DFT results

Task: estimate the r2SCAN meta-GGA result for ordered Cd0.5Mg0.5Se0.25Te0.75 [Pmm2] (remark: without LO-TO splitting).
Answer: highest phonon wavenumber at q = 0 (without LO–TO splitting) 273 cm⁻¹

Q: What does PET-OMat-S+D3(BJ) (machine-learned potential) give for LaMoN3 [Pmc21] (remark: doubtful: it relaxed to a cell whose proportions differ from the given one's by over 8%)?
A: The minimum optical phonon frequency ω_min at the Γ point (imaginary modes negative) is -122.6 cm⁻¹.